[RPBE] HfSc₂MgDy₆S₁₄ (#10), compare: mixture (remark: 4f levels left out): V_RPBE = 21.96 Å³ per atom, energy of formation E_f at the RPBE level = -1.847 eV per atom
[RPBE] Al₂Ni₂GeSi (#62), compare: mixture: V_RPBE = 14.89 Å³ per atom, energy of formation E_f at the RPBE level = -0.419 eV per atom